{"compound": "Li2ZrBr6", "space_group": "P-31c, no. 163", "method": "r²SCAN", "V/N [Å³/atom]": 27.1}
{"compound": "Li7Mn2O9", "space_group": "Cm, no. 8", "method": "r2SCAN+U", "V/N [Å³/atom]": 8.1}